First-principles data

1. TaSn3S7Se [P3m1], Sb dopant on a Ta site (Sb(Ta)), 1 in 4: r2SCAN meta-GGA density of states within about 0.4 eV of the Fermi level 0.142 states/eV per atom
2. Li3SrNb4O12 [Im-3], N dopant on an O site (N(O)), 1 in 24: r2SCAN-L density of states within about 0.4 eV of the Fermi level 0.115 states/eV per atom
3. Cu3AsS4 [P-43m], Au dopant on an As site (Au(As)), 1 in 4: HSE06 hybrid DFT density of states within about 0.4 eV of the Fermi level 0.304 states/eV per atom
4. Y3AlO [Pm-3m], Lu substituting for Y, 1 in 24: r2SCAN meta-GGA density of states within about 0.4 eV of the Fermi level 0.563 states/eV per atom
5. MnCo3Ga2 [Cmmm], neutral Ga-on-Mn antisite (Ga(Mn)), 24-atom cell: DFT (PBEsol) density of states within about 0.4 eV of the Fermi level 0.618 states/eV per atom, spin polarisation near the Fermi level 32.15 %, net spin moment of the cell 13.77 μB, largest spin moment on one atom 2.933 μB
6. SrHfZr2N4 [R3m], Mo dopant on a Zr site (Mo(Zr)) (site 2 of 2), 1 in 8: r2SCAN meta-GGA density of states within about 0.4 eV of the Fermi level 0.213 states/eV per atom
7. W2TiMoSi4 [Pmm2], Zr dopant on a W site (Zr(W)) (site 3 of 4), 1 in 8: HSEsol density of states within about 0.4 eV of the Fermi level 0.323 states/eV per atom
8. Co7NiCu4 [P3m1]: DFT (PBEsol) density of states within about 0.4 eV of the Fermi level 0.852 states/eV per atom, spin polarisation near the Fermi level -40.21 %, shear modulus (Hill average) 87.27 GPa, Young's modulus (Hill average) 230.0 GPa, elastic constant C11 354.2 GPa, elastic constant C12 178.1 GPa
9. ZrCuGa [P-6m2], Sc substituting for Zr (site 1 of 2), 1 in 12: r2SCAN meta-GGA density of states within about 0.4 eV of the Fermi level 0.413 states/eV per atom
10. Sc3Pt2Sn3 [P31m]: r2SCAN+SOC density of states within about 0.4 eV of the Fermi level 0.427 states/eV per atom
11. Mg3Y2Cu [R-3m], neutral Cu vacancy, 24-atom cell: DFT (PBEsol) density of states within about 0.4 eV of the Fermi level 0.969 states/eV per atom
12. ordered VW0.5Mo0.5S4 [P-6m2]: HSE06+D3(BJ) density of states within about 0.4 eV of the Fermi level 0.057 states/eV per atom, spin polarisation near the Fermi level -0.99 %, largest spin moment on one atom 1.082 μB
13. TiRuP [P31m], S dopant on a P site (S(P)) (next to 6 Ru and 3 Ti), 1 in 9: r2SCAN+D3(BJ)-ATM density of states within about 0.4 eV of the Fermi level 0.586 states/eV per atom
14. Rb2VCl5Br [I4mm], neutral vacant Br site (Va(Br)), 36-atom cell: r2SCAN+D3(BJ) (remark: doubtful: the run may have ended in a false, metastable or unconverged electronic or spin state) density of states within about 0.4 eV of the Fermi level 0.271 states/eV per atom, largest spin moment on one atom 1.381 μB
15. Zr2IrPtSi2 [Pmn21], neutral Pt-on-Si antisite (Pt(Si)) (next to 3 Ir, 1 Pt and 5 Zr), 24-atom cell: DFT (PBEsol) density of states within about 0.4 eV of the Fermi level 0.529 states/eV per atom
16. TaMoSe3Te [Pmm2], neutral Mo-on-Ta antisite (Mo(Ta)) (next to 6 Se), 24-atom cell: optB88-vdW (remark: doubtful: the cell's symmetry or starting geometry may have kept it from a lower structure) density of states within about 0.4 eV of the Fermi level 0.579 states/eV per atom
17. Sc4CoPd2Zn [R-3m], neutral O interstitial, 32-atom cell: HSEsol density of states within about 0.4 eV of the Fermi level 0.451 states/eV per atom
18. YSc2GaN [P4/mmm]: r2SCAN meta-GGA density of states within about 0.4 eV of the Fermi level 0.441 states/eV per atom
19. Co2HfSi2 [I4/mmm], Bi dopant on a Hf site (Bi(Hf)), 1 in 5: r2SCAN+SOC density of states within about 0.4 eV of the Fermi level 0.517 states/eV per atom
20. Ni7Sn8 [P2/m], neutral vacant Sn site (Va(Sn)) (next to 5 Ni and 1 Sn), 30-atom cell: HSE06 hybrid DFT density of states within about 0.4 eV of the Fermi level 0.346 states/eV per atom
21. LaScTiIr2 [I-4m2], Zr dopant on a Sc site (Zr(Sc)), 1 in 5: r2SCAN meta-GGA (remark: doubtful: the average over energy may be far from the value at the Fermi level itself, and can even change the other way) density of states within about 0.4 eV of the Fermi level 0.876 states/eV per atom
22. BaCu2In [R-3m], Cd dopant on an In site (Cd(In)), 1 in 8: HSE06 hybrid DFT density of states within about 0.4 eV of the Fermi level 0.453 states/eV per atom
23. Ag2ZnAlTe4 [I-4], Sn substituting for Al, 1 in 4: r2SCAN meta-GGA density of states within about 0.4 eV of the Fermi level 0.460 states/eV per atom
24. GeP2 [Pa-3]: WC density of states within about 0.4 eV of the Fermi level 0.282 states/eV per atom
25. IrNi3CuAl5 [P4mm], neutral Al-on-Ni antisite (Al(Ni)) (next to 8 Al), 40-atom cell: DFT (PBEsol) density of states within about 0.4 eV of the Fermi level 0.286 states/eV per atom
26. MgMo4Ir5 [P4/mmm]: DFT (PBEsol) (remark: doubtful) density of states within about 0.4 eV of the Fermi level 0.656 states/eV per atom
27. Sc5Fe2Cu [Fmmm], Ag dopant on a Cu site (Ag(Cu)), 1 in 4: HSE06 hybrid DFT density of states within about 0.4 eV of the Fermi level 0.640 states/eV per atom
28. Ni2Sn3 [P63/mmc], neutral vacant Sn site (Va(Sn)) (10-fold site), 30-atom cell: r2SCAN meta-GGA density of states within about 0.4 eV of the Fermi level 0.415 states/eV per atom
29. Ti4AuGaC2 [P-6m2], Sn dopant on a Ga site (Sn(Ga)), 1 in 4: HSE06 hybrid DFT density of states within about 0.4 eV of the Fermi level 0.424 states/eV per atom
30. WMo2Al [P42/mmc]: HSE06 hybrid DFT density of states within about 0.4 eV of the Fermi level 0.349 states/eV per atom
31. ZrTi3N4 [Pmmm], Hf substituting for Ti (site 1 of 2), 1 in 12: DFT (PBEsol) density of states within about 0.4 eV of the Fermi level 0.389 states/eV per atom
32. La2Au4AgGa3 [C222]: vdW-DF2 density of states within about 0.4 eV of the Fermi level 0.608 states/eV per atom